| Compound | Space group | Case | Theory | Remark | Result | observed |
|---|---|---|---|---|---|---|
| LuNbO4 | P-4m2 | on the lattice of ScNbO4 | GW (G0W0 from PBE) | doubtful: the step to a band edge, which was taken from another method's bands, may not hold here | theoretical smallest direct gap 1.424 eV | - |
| NbMo3S8 | P-6m2 | +1.5% uniaxial strain along [0001] | DFT (LDA) | - | volume 17 Å³/atom | - |
| In2AlN3 | Cmc2_1, #36 | +0.75% biaxial strain in the (100) plane | DFT (PBEsol) | - | longest distance from In to its first shell of neighbours 2.193 Å; strain normal to the (100) plane -0.594 % | - |
| BaPbTi2O6 | I4mm, #107 | +2% biaxial strain in the (110) plane, other dimensions held | DFT (PBE) | - | energy relative to the unstrained cell 4.786 meV/atom; mean in-plane stress, positive in tension 2.950 GPa | - |
| CdScS2Cl | P2/m, #10 | - | DFT (r2SCAN) | - | formation energy -1.4 eV/atom | - |
| galena (lead sulfide) | Fm-3m, #225 | at 1 GPa | GW (G0W0 from PBE) | - | theoretical band gap 0.7 eV | PbS (Fm-3m) at ambient pressure: band gap = 0.41 eV (direct) |
| layered lithium niobite | - | at 4.5 GPa | HSE06@PBE | - | theoretical smallest direct gap 2.443 eV | - |
| Zr3Te4 | R-3m, #166 | - | DFT (LDA) | - | density of states within about 0.2 eV of the Fermi level 0.762 states/eV per atom | - |